{"compound": "MgxAg1−xTe (x = 0.625)", "space_group": "P6_3mc", "system": "random-alloy phase", "method": "r2SCAN+rVV10", "formation energy [eV/atom]": -0.54}
{"compound": "SrCaLaBiO6", "space_group": "Pc", "system": "(010) surface, ending in O over O and LaO", "method": "r2SCAN", "outer atoms move out from slab middle (O) [Å]": -0.43}
{"compound": "InAl3As4", "space_group": "P-43m", "system": "(100) surface, ending in In (out of InAl) over 2 As, from the bulk band edges", "method": "r2SCAN", "electron affinity [eV]": 2.96}
{"compound": "monoclinic Na8Ga2O7", "space_group": "P2_1/c", "method": "r2SCAN", "nearest neighbours (Ga–O) [Å]": 1.84, "nearest neighbours (Na–O) [Å]": 2.20}
{"compound": "monoclinic Al2Se3", "space_group": "Cc", "system": "Se-on-Al antisite (Se_Al), site 4a at 0.03 0.25 0.5", "method": "r2SCAN+rVV10 with HSE06 band edges", "unpaired electrons (charge +3)": 0.00, "unpaired electrons (charge +1)": 0.00, "unpaired electrons (charge 0)": 1, "unpaired electrons (charge -1)": 0.00, "unpaired electrons (charge -2)": 1, "unpaired electrons (charge -3)": 0.00}
{"compound": "monoclinic SrSc2F8", "space_group": "C2/m", "system": "substitutional Hf on the Sc site (Hf_Sc)", "method": "r2SCAN with HSE06 band edges", "remark": "further charges may be stable; Its formation energy is below zero at every Fermi level, so either the crystal takes up this defect in bulk, or a competing phase that would limit it isn't listed", "emission width at 300 K (hole capture at charge 0) [eV]": 0.75}
{"compound": "BaTi4O9", "space_group": "Pmmn", "system": "(012) surface, ending in O over Ba (out of BaTi2O), TiO3, Ti, O, O, O, O, Ti2O (out of BaTi2O) and O", "method": "r2SCAN", "calculated gap at face [eV]": 2.90}
{"compound": "monoclinic CdZnSe2 (1 1 -3)", "space_group": "Cm", "system": "outermost layer CdZnSe2, subsurface CdZnSe2, from the bulk band edges", "method": "r2SCAN+rVV10", "electron affinity [eV]": 4.63}
{"compound": "monoclinic Ca2ScHfBi4 (1 0 -1)", "space_group": "P2/m", "system": "outermost layer Bi, subsurface CaSc and, on the other side, outermost layer Bi, subsurface CaHf", "method": "r2SCAN+rVV10", "mean surface energy [J/m²]": 0.65, "mean tensile surface stress averaged over directions [N/m]": 1.1}
{"compound": "Be2Si2As3P", "space_group": "C2", "system": "Be on Si's site, in the growth that favours it most", "method": "r2SCAN with HSE06 band edges", "remark": "further charges may be stable", "formation energy with Fermi level at valence band top (charge 0) [eV]": 1.95, "formation energy with Fermi level at valence band top (charge -1) [eV]": 1.99, "formation energy with Fermi level at valence band top (charge -2) [eV]": 2.18}
{"compound": "monoclinic Ru4Al13 (0 0 1)", "space_group": "C2/m", "system": "outermost layer half a plane of Al, subsurface Al and, on the other side, outermost layer half a plane of Al, subsurface 4 Al", "method": "r2SCAN", "mean surface energy [J/m²]": 1.72, "mean tensile surface stress averaged over directions [N/m]": 2.2}
{"compound": "mohite (Cu2SnS3)", "method": "r2SCAN", "nearest neighbours (Cu–S) [Å]": 2.29, "nearest neighbours (Sn–S) [Å]": 2.41}
{"compound": "rhombohedral HfNi3 (0001)", "space_group": "R-3m", "system": "outermost layer Hf, subsurface 3 Ni", "method": "r2SCAN", "work function [eV]": 4.59}
{"compound": "BaSrAg2Te2F2", "space_group": "P4mm", "system": "F vacancy", "method": "r2SCAN with HSE06 band edges", "transition level above valence band (+1/0) [eV]": 1.48, "transition level below conduction band (+1/0) [eV]": 0.81}
{"compound": "tetragonal Cd4Te2SeS", "space_group": "I-42m", "system": "substitutional F on the Te site (F_Te), in the growth that favours it most", "method": "r2SCAN+rVV10 with HSE06 band edges", "formation energy with Fermi level at valence band top (charge +1) [eV]": 0.15, "formation energy with Fermi level at valence band top (charge 0) [eV]": 1.48, "formation energy with Fermi level at valence band top (charge -1) [eV]": 2.35}
{"compound": "ZnC2O4", "space_group": "P21/c", "system": "(010) surface, ending in 2 O over C, from the bulk band edges", "method": "HSE06", "ionization energy [eV]": 9.07}